{"compound": "Ti₃HfCN₃", "space_group": "Pm3̄m, no. 221", "method": "DFT-HSE06", "DOS near E_F (about ±0.2 eV) [states/eV per atom]": 0.258}
{"compound": "ordered Si₀.₅Ge₀.₂₅Sn₀.₂₅", "space_group": "P3m1, no. 156", "system": "at 1 GPa", "method": "optB88-vdW", "DOS near E_F (about ±0.2 eV) [states/eV per atom]": 0.123}
{"compound": "Cu₃O", "space_group": "P3̄1m, no. 162", "method": "LDA (VWN)", "DOS near E_F (about ±0.2 eV) [states/eV per atom]": 0.231}
{"compound": "V₂MoC₂", "space_group": "R3̄m, no. 166", "method": "optB88-vdW", "DOS near E_F (about ±0.2 eV) [states/eV per atom]": 0.764}
{"compound": "Ga₂CuLa", "space_group": "R3̄m, no. 166", "method": "DFT-r2SCAN", "DOS near E_F (about ±0.2 eV) [states/eV per atom]": 0.466, "mean magnitude of the group velocity on the Fermi surface [10⁵ m/s]": 5.440, "direction-averaged Drude plasma frequency [eV]": 4.534, "ħω_p,ab [eV]": 4.925, "Drude plasma frequency for light polarized along c [eV]": 3.627, "direction-averaged ρλ [10⁻¹⁶ Ω m²]": 15.08}
{"compound": "Cu₂InSb", "space_group": "Pmmm, no. 47", "method": "DFT-PBEsol", "DOS near E_F (about ±0.2 eV) [states/eV per atom]": 0.384, "mean magnitude of the group velocity on the Fermi surface [10⁵ m/s]": 10.19}
{"compound": "HgCs₂Br", "space_group": "Cmcm, no. 63", "method": "r2SCAN+SOC", "remark": "doubtful", "DOS near E_F (about ±0.2 eV) [states/eV per atom]": 0.425}
{"compound": "AlZr₆Mg", "space_group": "P4/mmm, no. 123", "method": "DFT-HSE06", "DOS near E_F (about ±0.2 eV) [states/eV per atom]": 0.697, "G_VRH [GPa]": 52.82, "polycrystalline Young's modulus (Hill) [GPa]": 133.0, "c11 [GPa]": 145.2, "c12 [GPa]": 65.74, "c13 [GPa]": 65.62}